DFT results

r2SCAN gives 1T-NbSe$_2$ in P$\bar{3}$m1 a density of electronic states g(E) within roughly 0.4 eV on either side of the Fermi level of 0.539 states/eV per atom.